Simulation summary

Task: estimate the GGA-PBE result for the (112̄0) facet of Mo2 N1 [#166] (4.4-Å-thick slab).
Answer: surface energy 2.61 J/m2

Task: estimate the SevenNet-l3i5 (machine-learned potential) result for the (100) surface of Li2Mg [Cmcm] (4.9 Å film).
Answer: surface energy 0.40 J/m2

Q: What does PW91 give for the (010) facet of Al3 As2 P1 [#44] (12.0-Å-thick slab) (remark: doubtful: it includes the strain energy of another functional's geometry)?
A: The surface energy is 0.74 J/m2.

Task: estimate the DFT-LDA result for the (110) facet of chalcopyrite AgGaS₂ [#122] (5.9-Å-thick slab).
Answer: surface energy 0.56 J/m2